When a substitutional silicon impurity at the bismuth site (Si_Bi) in La3CoBi (R-3m) (1/7 substitution) is calculated with r2SCAN+SOC (remark: doubtful: it includes the strain energy of another functional's geometry), the substitutional energy is 1.4 eV.
When Ti substituting for W in Ba2WO5 (Pnma) (1 in 4) is calculated with DFT (r2SCAN) (remark: doubtful), the substitutional energy is 2.0 eV.
We ran r2SCAN+SOC on Se substituting for S (next to 1 Mg and 3 Ti) in Mg2ScTi3S8 (R-3m) (1 in 16) and found that its substitutional energy is 0.5 eV.
When a substitutional copper impurity at the zinc site (Cu_Zn) in Ag2ZnSiS4 (Pc) (1/4 substitution) is calculated with hybrid DFT (HSE06) (remark: doubtful: it includes the strain energy of another functional's geometry), the substitutional energy is 1.9 eV.
We ran SevenNet-l3i5 (machine-learned potential) on a substitutional lutetium impurity at the yttrium site (Lu_Y) in SrY2O4 (Fd-3m) (1/8 substitution) and found that its substitutional energy is -0.4 eV.
When a substitutional fluorine impurity at the oxygen site (F_O) (6-fold site) in Cs2CaCd2O4 (C2/m) (1/12 substitution) is calculated with DFT (PBEsol), the substitutional energy is -1.1 eV.
We ran PET-OMat-S (machine-learned potential) on Cd substituting for Pd in PdCu6Zn (P-6m2) (1 in 6) and found that its substitutional energy is 0.7 eV.
When a substitutional barium impurity at the lanthanum site (Ba_La) in LaIr3Pt2 (P6/mmm) (1/6 substitution) is calculated with DFT (r2SCAN) (remark: doubtful), the substitutional energy is 2.3 eV.
We ran DFT (r2SCAN) on a substitutional oxygen impurity at the sulfur site (O_S) (site 1 of 3) in Ti3InS6 (P-3m1) (1/24 substitution) (remark: doubtful: it includes the strain energy of another functional's geometry) and found that its substitutional energy is -2.0 eV.
We ran vdW-DF2 on S substituting for Te (site 7 of 7) in Bi3Sb3Se2Te7 (P3m1) (1 in 21) (remark: doubtful: it includes the strain energy of another functional's geometry) and found that its substitutional energy is -0.4 eV.
When a substitutional palladium impurity at the aluminum site (Pd_Al) in RuAl2 (I4/mmm) (1/18 substitution) is calculated with hybrid DFT (HSE06) (remark: doubtful: it includes the strain energy of another functional's geometry), the substitutional energy is 1.0 eV.
We ran PET-MAD-S 1.6 (machine-learned potential) on a substitutional arsenic impurity at the tellurium site (As_Te) (site 2 of 3) in Cd2ZnTe3 (Cc) (1/18 substitution) and found that its substitutional energy is 1.1 eV.